Computed values

amorphous InGaZnO4, Zn atom (bonded to 4 O at 1.89 to 2.12 Å), defect-free, quenched sample 2; HSE06 on r2SCAN geometries (remark: such values missed their lab check; a learned potential made the glass); C_Q (e²qQ/h) of ⁶⁷Zn 40.5 MHz